DFT results

With r²SCAN+rVV10, we obtain for tetragonal KPN2 (I-42d, #122) a theoretical density of 3.32 g cm⁻³, an E_compound − E_competing phases of -84 meV atom⁻¹ and an atomization energy per atom of 4.29 eV atom⁻¹.
Calculations on rhombohedral Sr3PbNiO6 (strontium lead nickel oxide) (R-3c, #167) with r2SCAN meta-GGA yield a computed band gap Eg of 2.38 eV.
With RPBE, we obtain for the (10-17) face of rhombohedral Hf2Zr2N3 (hafnium zirconium nitride) (R-3m, #166) (remark: on (10−17), next to Hf) a dissociation barrier of adsorbed N2 (RPBE) of 0.40 eV and a final-state energy EFS for N2 dissociation (adjacent fragments, RPBE) of -5.23 eV.
With r2SCAN meta-GGA, we obtain for orthorhombic AgKCO3 (Ibca, #73) a compression modulus of 39 GPa.
Calculations on monoclinic Ba2O5Se (P21/c, #14) with r²SCAN+rVV10 yield an E_form of -2.14 eV atom⁻¹.
With HSE06 hybrid DFT, we obtain for orthorhombic Ag2S3 (silver sulfide) (Fdd2, #43) a computed band gap Eg of 1.71 eV.
With r2SCAN meta-GGA, we obtain for monoclinic ZnAl10O16 (zinc aluminum oxide) (Cm, #8) a G-modulus of 114 GPa and a Young's modulus E of 290 GPa.
With r2SCAN meta-GGA, we obtain for the (151) face of orthorhombic Nb5B6 (niobium boride) (Cmmm, #65) a surface energy γ of 3.07 J/m².
With r2SCAN meta-GGA, we obtain for RaGd2O4 (Pnma) an E_form of -3.40 eV atom⁻¹.
Calculations on the (101) face of tetragonal Be8WGe7As16 (I-4, #82) with r2SCAN meta-GGA yield a surface energy γ of 0.85 J/m².
Calculations on triclinic SnCsTeSe2 (P-1, #2) with r²SCAN+rVV10 yield a computed band gap Eg of 0.74 eV.
With r2SCAN meta-GGA, we obtain for monoclinic Zr2NiP (zirconium nickel phosphide) (P21/m, #11) an average volume per atom of 16.7 Å^3/atom.
With band alignment (HSE06, as a correction to r²SCAN+rVV10), we obtain for the (010) face of monoclinic MgZn2Te3 (magnesium zinc telluride) (Cc, #9) a min(CBO, VBO) with respect to rutile TiO2 (HSE06) of -2.48 eV, a HSE06 hole injection barrier from rutile TiO2 of -2.48 eV and a HSE06 conduction band minimum of the most stable surface referenced to the rutile TiO2 CBM of 1.83 eV.
With r²SCAN+U, we obtain for triclinic Ba7U7O24 (barium uranium oxide) (P1, #1) an E_form of -3.47 eV atom⁻¹.
Calculations on the (011) face of orthorhombic Ni3Si4 (nickel silicide) (Pnma, #62) (spin-unpolarized) with r2SCAN meta-GGA yield a work function φ of 4.94 eV.
Calculations on Cu4O(AsO4)2 (P-1) with r2SCAN meta-GGA yield a computed smallest direct gap of 1.27 eV.
With r2SCAN meta-GGA, we obtain for Ni6AlSi (P4/mmm) a maximum magnetic moment on an individual atom of 0.26 μ_B, a magnetization of 0.17 T, an absolute value of the spin polarization at EF of 72 % and an energy of the lowest non-ferromagnetic order relative to the ferromagnetic state of 11 meV per magnetic atom.
Calculations on orthorhombic intermetallic TbAu6Zn6 (Immm, #71) with r2SCAN meta-GGA yield an E_form of -0.41 eV atom⁻¹.
Calculations on the (100) face of orthorhombic W2Si (tungsten silicide) (Fddd, #70) with DFT (PBEsol) yield a work function φ of 4.61 eV.
With r2SCAN meta-GGA, we obtain for the (10-2) face of triclinic LiGeSbTe3 (P1, #1) a surface energy γ of 0.22 J/m².
Calculations on trigonal Li2CeCl6 (lithium cerium chloride) (P-31m, #162) with HSE06 hybrid DFT yield a computed smallest direct gap of 3.22 eV.
Calculations on the (10-12) face of hexagonal intermetallic SrGaSn (P63/mmc, #194) with DFT (PBEsol) yield a work function φ of 3.62 eV.
With r²SCAN+rVV10, we obtain for ThSiO4 (P21/c) an E_form of -3.67 eV atom⁻¹. Experiment gives it a formation enthalpy of -2110.8 kJ/mol (huttonite, 298.15 K).
With r2SCAN meta-GGA, we obtain for rhombohedral intermetallic Pd4Zn (R-3m, #166) a theoretical density of 11.14 g cm⁻³, an E_compound − E_competing phases of 77 meV atom⁻¹, an atomization energy per atom of 3.79 eV atom⁻¹ and an electronic density of states at the Fermi level N(EF) of 0.72 per eV per atom.